At the PBE0-D3(BJ)/SMD//B3LYP-D4 level, the aqueous cleavage of the Si-O bond of Si(OH)2F-OSiH3 (a cluster model of SiO2) by HF2⁻ (4 further explicit waters, etchant at 1 mol/L, associative path) (remark: this method missed its lab check; the change with temperature is unreliable) shows a log10 of the Eyring rate per bond in s⁻¹ (80 °C, 1 mol/L of etchant) of 6.1. At the LC-ωPBE-D3(BJ)/SMD//B3LYP-D4 level, the aqueous cleavage of the Si-O bond of Si(CH3)F2-OSiH3 (a cluster model of a low-k organosilicate) by HF with H3O⁺ (3 further explicit waters, etchant at 1 mol/L, its parts already together, associative path) (remark: this method missed its lab check; the change with temperature is unreliable) shows a log10 of the Eyring rate per bond in s⁻¹ (80 °C, 1 mol/L of preassociated etchant) of 0.9. According to ωB97M-V/C-PCM//B3LYP-D4, the aqueous cleavage of the Si-Ge bond of SiH-Ge at a corner of a ten-atom cage cut from silicon and capped with H, as on a (111) face, with Si elsewhere (a cluster model of SiGe) by HF2⁻ (3 further explicit waters, etchant at 1 mol/L, associative path) (remark: this method missed its lab check; the change with temperature is unreliable; rough, as its top isn't a saddle; ωB97M-V's barriers for Ge and SiGe are far above those from measured etch rates) has a log10 of the Eyring rate per bond in s⁻¹ (80 °C, 1 mol/L of etchant) of -2.0. At the LC-ωPBE-D3(BJ)/SMD//B3LYP-D4 level, the aqueous cleavage of the Si-N bond of Si(OH)3-NHSi(NH2)3 (a cluster model of silicon nitride) by water (helped by H3PO4) (3 further explicit waters, etchant at 1 mol/L, associative path) (remark: this method missed its lab check; the change with temperature is unreliable; ωB97M-V's Si-N barriers are far below those from measured etch rates) shows a log10 of the Eyring rate per bond in s⁻¹ (80 °C, 1 mol/L of etchant) of 3.8 and a log10 of the Eyring rate per bond in s⁻¹ (160 °C, 1 mol/L of etchant) of 5.4. At the DLPNO-CCSD(T)/CBS//B3LYP-D4 plus ωB97M-V/SMD solvation level, the aqueous cleavage of the Si-N bond of SiCl(OH)2-NHSiH3 (a cluster model of nitride with leftover Cl) by HO2⁻ (keeping its O-O bond) (3 further explicit waters, etchant at 1 mol/L, associative path) (remark: this method missed its lab check; the change with temperature is unreliable; ωB97M-V's Si-N barriers are far below those from measured etch rates) shows a log10 of the Eyring rate per bond in s⁻¹ (80 °C, 1 mol/L of etchant) of 2.9. According to ωB97M-V/C-PCM//B3LYP-D4, the aqueous cleavage of the Si-O bond of Si(CH3)2(OH)-OH (a cluster model of a low-k organosilicate) by water (3 further explicit waters, in pure water, associative path) (remark: this method missed its lab check; the change with temperature is unreliable) has a log10 of the Eyring rate per bond in s⁻¹ (80 °C, in pure water) of -9.5 and a log10 of the Eyring rate per bond in s⁻¹ (160 °C, in pure water) of -7.2. According to LC-ωPBE-D3(BJ)/SMD//B3LYP-D4, wet-chemical oxidation of the Si-C bond of Si(OSiH3)(OH)2-CH3 (low-k organosilicate cluster model) by aqueous CH3CO3H (extra explicit H2O: 3, etchant: 1 mol/L, reaction type: multistep oxidation) (remark: this method missed its lab check; the change with temperature is unreliable; B3LYP-D4 and ωB97M-V disagree, so the saddle may be misplaced) has a log10 of the Eyring rate per bond in s⁻¹ (80 °C, 1 mol/L of etchant) of -15.9. According to DLPNO-CCSD(T)/CBS//B3LYP-D4 plus ωB97M-V/SMD solvation, the aqueous cleavage of the Si-C bond of SiF3-C≡CH (a cluster model of a low-k film, as made or after a plasma) by OH⁻ (3 further explicit waters, etchant at 1 mol/L, associative path) (remark: this method missed its lab check; the change with temperature is unreliable) has a log10 of the Eyring rate per bond in s⁻¹ (80 °C, 1 mol/L of etchant) of 0.0. At the PBE0-D3(BJ)/SMD//B3LYP-D4 level, the cleavage of the Cd–Se bond by H3PO4 in water for the Cd(OH)(H2O)2-SeH cluster model of CdSe (extra explicit H2O: 3, etchant: 1 mol/L, pathway: direct, no adduct) (remark: this method missed its lab check; the change with temperature is unreliable; the metal has fewer neighbors than in many solids, so may react far more easily than its film; the metal may hold too few waters; ωB97M-V's barriers on metals are below measured ones) shows a log10 of the Eyring rate per bond in s⁻¹ (80 °C, 1 mol/L of etchant) of 4.5 and a log10 of the Eyring rate per bond in s⁻¹ (160 °C, 1 mol/L of etchant) of 6.3. According to LC-ωPBE-D3(BJ)/SMD//B3LYP-D4, hydrolysis of the Ge–Si bond in the SiGe cluster model GeH2(SiH3)-SiH3 by H2O in aqueous solution (4 additional explicit water molecules, pure water, direct pathway without an adduct) (remark: this method missed its lab check; the change with temperature is unreliable; a structure keeps a stray imaginary mode; ωB97M-V's barriers for Ge and SiGe are far above those from measured etch rates) has a log10 of the Eyring rate per bond in s⁻¹ (80 °C, in pure water) of -19.2 and a log10 of the Eyring rate per bond in s⁻¹ (160 °C, in pure water) of -14.6. According to r2SCAN-D4/SMD//B3LYP-D4, the oxidative attack of H2O2 on the Ge–Sn bond of the GeH2(OH)–SnH3 cluster model of GeSn in water (extra explicit H2O: 3, etchant: 1 mol/L, reaction type: multistep oxidation) (remark: this method missed its lab check; the change with temperature is unreliable) has a log10 of the Eyring rate per bond in s⁻¹ (80 °C, 1 mol/L of etchant) of -2.3. At the ωB97M-V/C-PCM//B3LYP-D4 level, the SiHF2-SiH3 silicon model cluster with its Si-Si bond oxidized by H2O2 + F⁻ in aqueous solution (+3 explicit H2O, [preassociated etchant] = 1 M, stepwise oxidation) (remark: this method missed its lab check; the change with temperature is unreliable) shows a log10 of the Eyring rate per bond in s⁻¹ (80 °C, 1 mol/L of preassociated etchant) of 4.3. According to PBE0-D3(BJ)/SMD//B3LYP-D4, the aqueous cleavage of the In-Sb bond of In(OH)2(H2O)-SbH2 (a cluster model of InSb) by water (3 further explicit waters, in pure water, hydrolysis) (remark: this method missed its lab check; the change with temperature is unreliable; B3LYP-D4 and ωB97M-V disagree, so the saddle may be misplaced; the metal has fewer neighbors than in many solids, so may react far more easily than its film; the metal may hold too few waters; ωB97M-V's barriers on metals are below measured ones) has a log10 of the Eyring rate per bond in s⁻¹ (80 °C, in pure water) of -6.8 and a log10 of the Eyring rate per bond in s⁻¹ (160 °C, in pure water) of -4.4. At the ωB97M-V/C-PCM//B3LYP-D4 level, aqueous-phase scission of the tantalum–oxygen bond in TaO(OH)2-OTaO(OH)2 (a molecular model for Ta2O5) by the F⁻ ion (pathway with the entering group first bound to the metal, at 1 M etchant with 2 more explicit waters) (remark: this method missed its lab check; the change with temperature is unreliable; rough, as its top isn't a saddle; the metal has fewer neighbors than in many solids, so may react far more easily than its film; the metal may hold too few waters; ωB97M-V's barriers on metals are below measured ones; forms with a further bridge, which can be much lower, were left out) shows a log10 of the Eyring rate per bond in s⁻¹ (80 °C, 1 mol/L of etchant) of 4.6. According to LC-ωPBE-D3(BJ)/SMD//B3LYP-D4, Si(SiH3)2F-H + H2O (aqueous Si–H cleavage, H3PO4-assisted, Si cluster model) (3 additional explicit H₂O, etchant at 1 mol L⁻¹, associative reaction path) (remark: this method missed its lab check; the change with temperature is unreliable) has a log10 of the Eyring rate per bond in s⁻¹ (80 °C, 1 mol/L of etchant) of -1.6 and a log10 of the Eyring rate per bond in s⁻¹ (160 °C, 1 mol/L of etchant) of -0.7. According to LC-ωPBE-D3(BJ)/SMD//B3LYP-D4, the aqueous reaction of the H2PO4⁻ ion with Si(OH)3-OB(OH)2 (a model cluster for borosilicate glass) that breaks the Si–O bond (3 additional explicit H₂O, etchant at 1 mol L⁻¹, associative reaction path) (remark: this method missed its lab check; the change with temperature is unreliable) has a log10 of the Eyring rate per bond in s⁻¹ (80 °C, 1 mol/L of etchant) of 3.8 and a log10 of the Eyring rate per bond in s⁻¹ (160 °C, 1 mol/L of etchant) of 3.4.